Calculations on VZrTiN3 (space group P3m1) with PET-OMat-S (machine-learned potential) yield a formation energy per atom of -1.48 eV atom⁻¹.
Calculations on rhombohedral chromic sulfide with GGA-PBE (remark: not the ground state) yield a formation energy per atom of -0.72 eV atom⁻¹. As measured, Cr2S3 (phase not stated) has a formation enthalpy of -0.8961 eV/atom (298.15 K).
Calculations on CoNiSi2 (space group Pmn21) with GGA-PBE yield a formation energy per atom of -0.53 eV atom⁻¹.
Calculations on Fe2Cr3CoO8 (space group Cm) with PBE+U yield a formation energy per atom of -1.99 eV atom⁻¹.